Formula  Symmetry  Case  Theory  Remark  Result
amorphous InGaZnO4 of low density (5.53 g/cm³)  -  In atom (bonded to 5 O; 2.64 Å from the defect) at interstitial H (charge -1; as a hydroxyl; nearest metals Zn at 2.4 Å, In at 2.5 Å, In at 2.5 Å, In at 2.6 Å and Ga at 2.9 Å)  r²SCAN  not checked against measurements; a learned potential made the glass; it may ionize in a larger cell; metals trap two of the electrons, and in HSE06 such forms are almost never as stable as charge +1; without the cell's charged background, about 0.2 eV higher per unit of positive charge; with the core hole its sign may differ  In 1s XPS binding energy shift (initial-state approximation) referenced to the mean of all In sites in the defect-free film 0.23 eV; defect-induced initial-state shift in the In 1s binding energy of the same atom 0.16 eV
perovskite LaScO3  -  (001) film at +1% biaxial strain, space group P21/m, pseudocubic axes a ≤ b  LDA  not checked against measurements  unit cell parameter a 4.033 angstrom; b 4.033 angstrom; cell parameter along the c axis 3.966 angstrom; formula-unit volume 64.48 Å³; mean angle subtended at a shared anion by adjacent octahedral cations 148.3 °; largest deviation of α, β or γ from 90° 1.2 °
O interstitial near the amorphous Al2O3/bixbyite In2O3(001) interface  -  layer: amorphous Al2O3, distance from interface 2: 1.9 Å, bonded atoms: 2 Al + 1 In (charge +2), 4 Al (charge -2)  HSE06  one site in one model; the defect moves or rebonds away from this site; its depth differs with its charge; this method missed its lab check  isotropic HFCC (17O) of the atom with the largest spin population, charge state +1 -46.9 MHz
isolated Ta adatom on the bare TaC(100) surface  -  -  transition-state theory on RPBE with r2SCAN+rVV10's prefactor  the same calculation in r2SCAN+rVV10 missed its lab check on barriers  per-path rate constant for hopping in the lowest-barrier direction at 25 °C 82000 s⁻¹; per-path rate constant for hopping in the lowest-barrier direction at 100 °C 2.2e+06 s⁻¹; per-path rate constant for hopping in the lowest-barrier direction at 250 °C 9.7e+07 s⁻¹; per-path rate constant for hopping in the lowest-barrier direction at 400 °C 7.8e+08 s⁻¹
gaseous TaCl4(NHMe)  -  name: tetrachloro(methylamido)tantalum  ωB97X-D3(BJ)  -  ZPVE 1.635 eV
amorphous SiO2 with 4.1 OH per nm²  -  reaction Mo(CO)6 → Mo(CO)5* + CO at a full inhibitor layer of benzotriazole (bound by benzotriazole + OH* → C6H4N3* + H2O; 2.1 per nm²), 1.45 nm² cell, gas at 10 Pa  transition-state theory on optB88-vdW//r2SCAN+rVV10  not checked against measurements; one patch of a glass that a learned potential made; the slab has a lower form; with estimated vibrations  log10 of the site-normalized net reaction rate in s⁻¹ at 150 °C, with competing channels neglected -7.1; log10 of the site-normalized net reaction rate in s⁻¹ at 250 °C, with competing channels neglected -5.8; log10 of the site-normalized net reaction rate in s⁻¹ at 350 °C, with competing channels neglected -4.9
Al  Fm-3m, no. 225  Mo_Al + H_i defect complex, supercell of 108 sites, pair distance 3.40 Å, 2 shared host neighbours, H with 4 neighbouring Al  PBEsol on rescaled r2SCAN geometries  not checked against measurements; takes r2SCAN's k-mesh correction, which is too large for this functional  binding energy of the complex (positive if association is favoured) 0.063 eV
splitting of RhH(PF3)2* into RhH(PF3)* + PF3* on the mixed aluminum/rhodium-terminated RhAl(110) surface  -  -  rev-vdW-DF2  this method missed its lab check; no saddle, as the path falls straight to the products  barrier along the proposed path, relative to the adsorbed reactant 0.64 eV
rutile O2Sn  P42/mnm, no. 136  F interstitial defect (F_{i})  DD-RSH-CAM  a lower state may be missing; a further charge may be stable; this method missed its lab check  minimum stable charge q_min -1 e
HfO2:Be (Pca2₁, 3.12% cation-site substitution, 1.56% of O sites vacant for charge balance)  -  fully relaxed, one Hf31BeO63 SQS, uniform switching through the tetragonal P4_2/nmc structure  PBEsol  not checked against measurements; the tetragonal structure is distorted  energy barrier for polarization reversal 53.4 meV per formula unit; energy of the switched state referenced to the as-built state, dopants staying on the same sites 4.6 meV per formula unit; Ps = ΔP/2 along the c axis 50.7 μC cm⁻²
amorphous In-Zn-O with In:Zn = 5:1  -  In atom (bonded to 5 O and 1 H; to 6 O without the defect; 1.84 Å from the defect) at an O vacancy holding two H (charge 0; as two H on metals; the missing O was bonded to 4 In and 1 Zn; nearest metals Zn at 1.7 Å, In at 2.4 Å, In at 2.6 Å, In at 2.7 Å and In at 2.7 Å)  HSE06 on r2SCAN geometries  such values missed their lab check, which had only other elements; a learned potential made the glass  nuclear quadrupole interaction constant C_Q(¹¹⁵In) -369 MHz
the reaction Mo((CH3)3CN)2(N(CH3)2)(NH2)* → Mo((CH3)3CN)2(N(CH3)2)* + NH2* on Mo/N-terminated β-Mo2N(001)  -  -  r2SCAN+rVV10//rev-vdW-DF2  this method puts whole depositions too far uphill; the program warned about an electronic state  reaction energy at infinite separation of the adsorbed species 0.63 eV
SiMe2(NMe2)2 adsorbed on amorphous HfO2 with 6.7 OH per nm²  -  coverage 0.84 per nm², intact  rev-vdW-DF2//r2SCAN+rVV10  not checked against measurements; one small patch, and a learned potential made the glass  adsorbate binding energy Eb (more negative = stronger binding) -0.93 eV
the Σ83 (735)[11-2] symmetric tilt grain boundary in rock-salt MgO  -  -  r²SCAN  from thin grains and few k-points, so it can be tenths of an eV off; the two grains' band edges are offset, which narrows the gap  highest occupied level relative to the bulk valence band maximum 0.40 eV; lowest unoccupied level relative to the bulk CBM -1.46 eV
initially bare Cu(100), after adsorbing 7.9 O per nm²  -  reaction 1/2 O2(g) → O(surface), 1.01 nm² cell  rev-vdW-DF2//r2SCAN+rVV10  r2SCAN+rVV10 missed its lab check  mean ΔE_rxn from zero up to this coverage -1.81 eV; average reaction energy from 3.9 per nm² to this coverage -1.57 eV
Al/Co-terminated CoAl(110) with one Co atom 4.1 Å below the surface replaced by W  -  -  rev-vdW-DF2  -  h_W above the clean-surface top atomic plane -4.04 angstrom; W offset from the lattice site 0.10 angstrom; closest tungsten–aluminum contact distance 2.55 angstrom; closest tungsten–cobalt contact distance 2.77 angstrom; QTAIM charge of W -2.22 e; max. host atom displacement 0.19 angstrom
reaction of [Pb(H2O)6]²⁺ with C6H4O2²⁻ in water to give [Pb(C6H4O2)(H2O)2] and 4 H2O  -  ligand, in any protonation state: catecholate  LC-ωPBE-D3(BJ)/SMD//B3LYP-D4 with no outer waters  the same calculation in ωB97M-V/SMD missed its lab check; the method's mean absolute error on like measurements is 8.8 log units  log10 of the complex formation constant at 25 °C 32.4
the gas-phase dissociative ionization e⁻ + Fe(CO)2 → Fe(CO) + CO⁺ + 2 e⁻  -  -  PBE0-D3(BJ)//ωB97X-D3(BJ)  not checked against measurements; a ground state's spin is unsure  thermodynamic threshold (T = 0 K) 15.42 eV
gas-phase dissociative ionization e⁻ + acnac → CH3CCHC(O)CH3⁺ + NMe + 2 e⁻  -  parent molecule: the neutral radical of the 4-methylamino-3-penten-2-onato ligand  ωB97M-V//ωB97X-D3(BJ)  not checked against measurements  thermodynamic threshold (T = 0 K) 11.45 eV
polar orthorhombic (Pca21) ZrO2 with Y on 6.25% of the cation sites, compensating vacancies on 1.56% of the O sites and uncompensated vacancies on 3.12% of the O sites  -  stress-free, one quasi-random Zr30Y2O61 cell, lowest unconstrained path found for polarization reversal in 32 formula units  r2SCAN+rVV10  the saddle is unconfirmed  volume per cation at the transition state 34.11 Å³; theoretical band gap Eg (at the transition state) 1.15 eV
interstitial hydrogen in amorphous indium gallium zinc oxide (In:Ga:Zn = 3:2:1)  -  -  DD-PBE0  a learned potential made the glass; not checked against measurements  σ of the lowest one-hop proton barrier to another O over sites, charge +1 0.29 eV
half-monolayer (2×1) phase of O in triply coordinated sites on Mo(110)  -  surface Mo atom (bonded to O and 10 Mo, and to Cl of the adsorbate; 1.1 Å below the adsorbate-free surface's top heavy atom; one of 2 alike) beside reacted SiMe3Cl (split into C3H9Si (on O) and Cl (on Mo)), surface concentration Γ = 0.89 nm⁻²  r2SCAN+rVV10  other products may be lower  d_Mo-O 2.08 angstrom; shortest Mo–Mo bond 2.60 angstrom; largest bond length d(Mo–Mo) 3.24 angstrom; distance from surface Mo to the bonded Cl atom of the adsorbate 2.67 angstrom
single gas-phase pair of neutral Cl and Mn atoms  -  state: lowest found, energy reference: free atoms  scalar-relativistic r2SCAN  not checked against measurements  V(r = 0.2 Å) 8144.0 eV; V(r = 0.25 Å) 5157.1 eV; V(r = 0.3 Å) 3376.2 eV; V(r = 0.35 Å) 2296.5 eV; V(r = 0.4 Å) 1606.1 eV; V(r = 0.45 Å) 1151.7 eV
Si0.5Ge0.5(100)-2×1 with one H per dimer atom, post-replacement of 4.9 H/nm² with I  -  removal of one surface atom as SiI(g), cell area 1.23 nm²  r2SCAN+rVV10  not checked against measurements; an upper bound; one random arrangement of the alloy  minimum removal energy over the sites sampled, any ligands coming from the surface 5.45 eV
HF on Al-terminated Al3Ti(110)  -  -  optB88-vdW//rev-vdW-DF2  the same calculation in rev-vdW-DF2 missed its lab check on binding energies  adsorption free energy in the harmonic approximation at 200 °C and 10 Pa 0.61 eV; adsorption free energy in the harmonic approximation at 300 °C and 10 Pa 0.78 eV; adsorption free energy in the harmonic approximation at 400 °C and 10 Pa 0.96 eV
NNb  P-6m2, no. 187  Si diffusing by the vacancy mechanism, on the Nb sublattice, in a pair with one Nb vacancy  RPBE on r2SCAN geometries  the same calculation in r2SCAN missed its lab check  diffusion activation energy at constant vacancy concentration 1.88 eV
OH-terminated amorphous Ta2O5 (4.7 OH nm⁻²)  -  MoCl5 adsorbed on a full inhibitor layer of aniline (bound by aniline + OH* → C6H6N* + H2O; 3.9 per nm²), less one molecule per cell,, supercell area of 1.27 nm²  HSE06-D3(BJ)//r2SCAN+rVV10  not checked against measurements; one patch of a glass that a learned potential made; the adsorbed precursor is ionized, so this holds only at about one per cell; the slab has a lower form  non-dissociative adsorption energy (negative if bound) -1.30 eV
the reaction Ru(C2H5)Cp(CO)2* → Ru(CH3CH)Cp(CO)2* + H* on Ru(0001) precovered with 10.1 O per nm²  -  1.59 nm² cell  harmonic transition-state theory on optB88-vdW//rev-vdW-DF2  the same calculation in rev-vdW-DF2 missed its lab check on clean surfaces' barriers; the barrier may be too high, as the path starts above the reactants' lowest state; may be too fast, as any rise to the separated fragments isn't counted  base-10 logarithm of the forward reaction rate constant in s⁻¹ at 200 °C -0.5; base-10 logarithm of the forward reaction rate constant in s⁻¹ at 300 °C 1.8; base-10 logarithm of the forward reaction rate constant in s⁻¹ at 400 °C 3.3; common logarithm of the reaction probability per surface collision from the gas phase at 300 °C, layer blocking not included -8.4
aqueous half-reaction [Cu(C2H2O2S)(H2O)3] + e⁻ ⇌ [Cu(C2H2O2S)(H2O)2]⁻ + H2O  -  ligand, in any protonation state: thioglycolate  ωB97M-V/SMD//B3LYP-D4 with 12 explicit outer waters  the method's mean absolute error on like measurements is 0.19 V  standard half-cell reduction potential versus SHE 0.07 V
a-Si3N4 with an areal density of 4.3 per nm² for NH2 and 4.3 per nm² for NH  -  bis(ethylcyclopentadienyl)ruthenium adsorbed on a full inhibitor layer of CF3COOH (bound by CF3COOH + NH2* → C2O2F3* + NH3; 3.4 per nm²), less one molecule per cell,, in-plane cell area 1.16 nm², pressure of the gas 10 Pa  transition-state theory on rev-vdW-DF2//r2SCAN+rVV10  not checked against measurements; one patch of a glass that a learned potential made; the slab has a lower form; with estimated vibrations  lg θeq for molecular adsorption at 250 °C, with no reactions considered -8.0
Al vacancy on Al/Lu-terminated C15 Al2Lu(110)  -  unreconstructed surface, lowest-energy termination  r²SCAN  not checked against measurements; its lowest form is Al vacancy plus Al on Lu's site plus Lu on Al's site; uses lower magnetic states in which it wasn't relaxed; a lower electronic state may exist; this ideal face wouldn't be stable in equilibrium  300 °C effective formation energy referred to the bulk crystal at stoichiometry 0.78 eV
metal-ferroelectric-metal stack of (001)-oriented P4mm BaTiO3 and Pt(001) electrodes at zero bias  -  ferroelectric thickness 17 cation layers, BaO terminal planes, -1% strain along both in-plane axes, fcc platinum contacts strained to match the film, ideally abrupt interfaces, one domain  LDA on r2SCAN+rVV10 geometries  the same calculation in r2SCAN+rVV10 missed its lab check; includes any change in the interface's bonding  change in electron Schottky barrier height on polarization reversal (P away from minus toward the electrode) -0.38 eV